LAK run on MgPtHgSi (P63mc) (remark: doubtful) finished: density of states within about 0.4 eV of the Fermi energy = 0.369 states/eV per atom
r2SCAN run on SrCaScReO6 (F-43m), 1 + 1 superlattice (remark: doubtful: it includes the strain energy of another functional's geometry) finished: formation energy per atom = -2.87 eV/atom
SevenNet-l3i5 (machine-learned potential) run on Au1 Li1 Mg2 (R-3m, no. 166), 2 + 2 superlattice finished: G_VRH = 10.75 GPa, Hill-averaged Young's modulus = 29.75 GPa, isotropic Poisson ratio (VRH) = 0.384, speed of sound (longitudinal, polycrystalline) = 3.188 km/s, isotropic aggregate VS = 1.384 km/s, Debye temperature derived from elastic moduli = 175.4 K
MACE-MPA-0+D3(BJ) (machine-learned potential) run on ZrS2 (zirconium disulfide), sheet, two layers, turned 180°, S over a deeper S finished: interlayer binding energy of the bilayer = 0.390 J m-2
HSEsol run on Pb1 Sb2 Te4, sheet, two layers, parallel, Te over Te finished: calculated band gap = 0.92 eV
PBE run on ordered Zr0.5Ti0.5N (P-6m2, no. 187), 3 + 3 superlattice finished: density of states within about 0.4 eV of the Fermi energy = 0.346 states/eV per atom
LDA run on Ge2 S1 Se3 Sn2 (Pm, no. 6), 4 + 4 superlattice finished: volume = 23.2 Å³/atom
PBE+D3(BJ) run on InS (indium monosulfide), sheet, two layers, turned 180°, S over a hollow finished: interlayer binding energy of the bilayer = 0.289 J m-2